Formula, Case, Method, Remark, Result
Ru(0001) (clean surface), "reaction Ru(tmm)(CO)3 → C7H5O3Ru* + H* (by C-H scission; Ru(tmm)(CO)3 = tricarbonyl(trimethylenemethane)ruthenium) at a full inhibitor layer of thiophene (bound by thiophene → C4H4S*; 2.5 per nm²), less one molecule per cell,, 1.57 nm² cell", rev-vdW-DF2//r2SCAN+rVV10, not checked against measurements, ΔEr for forming the adsorbed products from the non-interacting reactants -1.75 eV
amorphous InGaZnO₄ network, "reaction Ga-O + HF → Ga-F + H-O of one molecule with one Ga-O bond, at one 1.84 Å bond picked for a low transition state, with the attacked Ga bonded to 4 O, and the leaving O to 3 Ga at angles of 114° and 152° to the bond", rev-vdW-DF2 on r2SCAN+rVV10 geometries, the same calculation in r2SCAN+rVV10 missed its lab check on reaction energies; a learned potential made the glass; other bonds change too; the search is unsure in glasses with a metal; the molecule falls apart with no barrier; the attacked bond doesn't fully break, reaction energy relative to the gas-phase molecule and the pristine glass (negative = exothermic) -0.52 eV
reaction AlCpI2* → AlCpI* + I* on Al-terminated Al3Ta(110), -, RPBE//rev-vdW-DF2, this method puts whole depositions too far uphill, reaction energy for separately adsorbed reactants and products 0.09 eV
amorphous Si3N4 with 4.3 NH2 and 4.3 NH per nm², "reaction [C2H3O2]* + HfCp(OMe)3 → OMe* + [C2H3O2]Hf(C5H5)(OMe)2 (HfCp(OMe)3 = (cyclopentadienyl)trimethoxohafnium) at a full inhibitor layer of acetic acid (bound by AcOH + NH2* → C2H3O2* + NH3; 4.3 per nm²), 1.16 nm² cell", ωB97M-V//r2SCAN+rVV10, not checked against measurements; its edge-sharing tetrahedra may be unusually reactive; one patch of a glass that a learned potential made; the slab has a lower form, ΔE_rxn (separated reactants → separated products) -0.36 eV
the reaction Si2H6* + Cl* → SiH3SiH2* + HCl* on Si-terminated C49-TiSi2(021) (axes a < c < b), -, RPBE//rev-vdW-DF2, not checked against measurements, reaction energy for separately adsorbed reactants and products 0.40 eV
amorphous HfO2 with 6.7 OH per nm², "reaction [C6H13S]* + HfCl4 → Cl* + [C6H13S]HfCl3 at a full inhibitor layer of hexanethiol (bound by HexSH + OH* → C6H13S* + H2O; 4.2 per nm²), less one molecule per cell,, 1.19 nm² cell", ωB97M-V//r2SCAN+rVV10, not checked against measurements; in the adsorbed product the ligand only bridges to the surface; one patch of a glass that a learned potential made, ΔEr for forming the adsorbed products from the non-interacting reactants -1.48 eV
HCHO* dissociation to CH₂* and O* on the Mo/N termination of β-Mo₂N(001), -, optB88-vdW//rev-vdW-DF2, not checked against measurements, reaction energy for separately adsorbed reactants and products -0.47 eV
the reaction W(C2H5)* → W* + C2H5* on W(110), -, optB88-vdW//rev-vdW-DF2, this method puts whole depositions too far uphill, reaction energy for separately adsorbed reactants and products -0.20 eV